Calculated properties

We ran one-shot HSE06 on r2SCAN+rVV10 orbitals and geometries on a free-standing (-111) film of 6 cation layers cut from monoclinic (P21/c) HfO2 (bare, doped with 1 La for Hf and 1 F for O per 44 Å² cell, dopants in the second cation layer) (remark: not checked against measurements) and found that its solution energy (taking up hexagonal La2O3 and HF and giving off monoclinic HfO2 and H2O) is 0.191 eV per La.